{"compound": "diamond cubic Si", "system": "Zn–Na complex (Zn(Si)–Na(i)), spin magnetic moments of 1 and 0 μB in charge states 0 and -1, respectively", "method": "HSE06", "remark": "from an extrapolated curve; such values missed their lab check", "energy released on relaxing charge state 0 from the equilibrium geometry of charge state -1 to its own [eV]": 0.13, "S (q = 0, from the q = -1 geometry)": 7.4}
{"compound": "4H-SiC", "space_group": "P63mc", "system": "As–B complex (As(Si)–B(C)), on the quasi-cubic site of C and the quasi-cubic site of Si, net spin 1 μB at charge +1 and 0 μB at charge 0", "method": "DD-r²SCAN", "remark": "such values missed their lab check", "energy released on relaxing charge state +1 from the equilibrium geometry of charge state 0 to its own [eV]": 0.29, "S (q = +1, from the q = 0 geometry)": 4.3, "ħΩ (charge +1, +1/0 configuration coordinate) [meV]": 55, "energy released on relaxing charge state 0 from the equilibrium geometry of charge state +1 to its own [eV]": 0.38, "S (q = 0, from the q = +1 geometry)": 5.3, "ħΩ (charge 0, +1/0 configuration coordinate) [meV]": 65}
{"compound": "HfZrO4", "space_group": "Pc", "system": "N at an interstitial site (N(i)), spin state with total moment 0 μB for defect charge +5 and 1 μB for defect charge +4, metastable form of the defect at charge +4", "method": "r2SCAN", "remark": "a lower electronic state was found; one charge is never the lowest (negative U); an unsure charge correction; one charge would lose its carrier to a band; a lower structure may be missing; such values missed their lab check", "energy released on relaxing charge state +5 from the equilibrium geometry of charge state +4 to its own [eV]": 0.98}
{"compound": "ferroelectric orthorhombic HfO2", "system": "N on the O site (N(O)), on O bonded to 4 Hf at 2.18 Å on average, magnetization 0 μB per cell at charge +5 and 1 μB per cell at charge +4, not the lowest-energy form at charge +4", "method": "HSE06", "remark": "it has rearranged away from the named sites; one charge is never the lowest (negative U); an unsure charge correction; a lower structure may be missing; such values missed their lab check", "energy released on relaxing charge state +5 from the equilibrium geometry of charge state +4 to its own [eV]": 1.43, "S (q = +5, from the q = +4 geometry)": 69, "ħΩ (charge +5, +5/+4 configuration coordinate) [meV]": 17, "energy released on relaxing charge state +4 from the equilibrium geometry of charge state +5 to its own [eV]": 1.35, "S (q = +4, from the q = +5 geometry)": 62, "ħΩ (charge +4, +5/+4 configuration coordinate) [meV]": 18}